## monoclinic BaPd₂S₄ (P2₁/m)
DFT-r2SCAN results
ΔE(VB1–VB2): 0.07 eV

## orthorhombic Rb₂Ni₂PdS₄ (Fmmm)
DFT-r2SCAN results
ΔE(VB1–VB2): 0.03 eV